Comparing methods with experiment: density

### CaHAsO4·H2O (Pbcn)
| source | value | notes |
|---|---|---|
| r2SCAN+rVV10 | 3.08 g/cm³ | calculated |
| expt. | 2.967 g/cm³ | haidingerite, 298 K |

### Sm3Fe5O12 (Ia-3d)
| source | value | notes |
|---|---|---|
| r2SCAN+U | 6.21 g/cm³ | calculated |
| expt. | 6.23 g/cm³ | garnet, X-ray density |

### orthorhombic KCaCl3
| source | value | notes |
|---|---|---|
| r2SCAN meta-GGA | 2.16 g/cm³ | calculated |
| r2SCAN+rVV10 | 2.21 g/cm³ | calculated |
| expt. | 2.155 g/cm³ | chlorocalcite, X-ray cell |
| expt. | 2.16 g/cm³ | chlorocalcite (orthorhombic) |

### ErP (Fm-3m)
| source | value | notes |
|---|---|---|
| DFT (PBEsol) | 7.742 g/cm³ | calculated |
| r2SCAN meta-GGA | 7.48 g/cm³ | calculated |
| expt. | 7.472 g/cm³ | X-ray |

### Cu2ZnSiTe4 (I-42m)
| source | value | notes |
|---|---|---|
| DFT-LDA | 6.052 g/cm³ | calculated |
| HSE06+D3 | 5.95 g/cm³ | calculated |
| expt. | 5.77 g/cm³ | stannite, 300 K, X-ray |

### Na3LiTi2Si4O14·2H2O (C2/c)
| source | value | notes |
|---|---|---|
| r2SCAN meta-GGA | 2.85 g/cm³ | calculated |
| expt. | 2.77 g/cm³ | lintisite, measured specific gravity |

### BGO (Bi4Ge3O12)
| source | value | notes |
|---|---|---|
| HSE06 hybrid DFT | 6.94 g/cm³ | calculated |
| r2SCANh | 7.09 g/cm³ | calculated |
| r2SCAN+rVV10 | 7.22 g/cm³ | calculated |
| DFT (PBEsol) | 7.15 g/cm³ | calculated |
| r2SCAN meta-GGA | 7.06 g/cm³ | calculated |
| expt. | 7.13 g/cm³ | 298 K |
| expt. | 7095 kg/m³, or 7.095 g/cm³ | 298 K |

### rock-salt UBi
| source | value | notes |
|---|---|---|
| DFT (PBEsol) | 12.19 g/cm³ | calculated |
| expt. | 11.52 g/cm³ | sodium chloride structure |